rhombohedral Sc4YN5 [R-3m, #166] was studied in GGA-PBE, where its formation energy equals -1.9 eV/atom.
Within GGA-PBEsol, rhombohedral LiBiO2 [R-3m, #166] is found to have a hole mass (harmonic mean over directions) of 1.139 m_e.